We ran a collision-limit estimate on ωB97M-V//PBE0-D3(BJ) on the gas-phase reaction Co(tfac)2 → Co(tfac) + tfac (tfac: trifluoroacetylacetonato) (remark: not checked against measurements) and found that its log10 of the upper limit to the high-pressure-limit rate constant (s⁻¹) at 200 °C is -28.4, its log10 of the upper limit to the high-pressure-limit rate constant (s⁻¹) at 300 °C is -19.8 and its log10 of the upper limit to the high-pressure-limit rate constant (s⁻¹) at 400 °C is -13.8. When the gas-phase reaction BiCl2I → BiCl2 + I is calculated with a collision-limit estimate on CCSD(T)//PBE0-D3(BJ) (remark: not checked against measurements), the log10 of the upper limit to the high-pressure-limit rate constant (s⁻¹) at 200 °C is -4.6, the log10 of the upper limit to the high-pressure-limit rate constant (s⁻¹) at 300 °C is -1.0 and the log10 of the upper limit to the high-pressure-limit rate constant (s⁻¹) at 400 °C is 1.6. When the gas-phase reaction MoCl5(NHMe) → MoCl5 + NHMe is calculated with a collision-limit estimate on PBE0-D3(BJ) (remark: not checked against measurements), the log10 of the upper limit to the high-pressure-limit rate constant (s⁻¹) at 200 °C is 3.7, the log10 of the upper limit to the high-pressure-limit rate constant (s⁻¹) at 300 °C is 6.3 and the log10 of the upper limit to the high-pressure-limit rate constant (s⁻¹) at 400 °C is 8.2. When the gas-phase reaction BMe2(NHEt) → BMe2 + NHEt is calculated with a collision-limit estimate on r2SCAN-D4//PBE0-D3(BJ) (remark: not checked against measurements), the log10 of the upper limit to the high-pressure-limit rate constant (s⁻¹) at 200 °C is -36.3, the log10 of the upper limit to the high-pressure-limit rate constant (s⁻¹) at 300 °C is -26.5 and the log10 of the upper limit to the high-pressure-limit rate constant (s⁻¹) at 400 °C is -19.6.